| compound | space group | theory | volume [Å³/atom] |
|---|---|---|---|
| Au2Al | #189 | HISS | 16 |